With r2SCAN, we obtain for Mo substituting for Si at the (131) twin boundary in C54 TiSi2 (2.74 solute atoms per nm², with a the shortest axis and c the longest) a minimum Mo-Si distance of 2.45 Å, a minimum Mo-Ti distance of 2.77 Å, a QTAIM (Bader) atomic charge of the Mo solute of 0.03 e and a change in grain boundary normal expansion with respect to the clean boundary of 0.12 Å.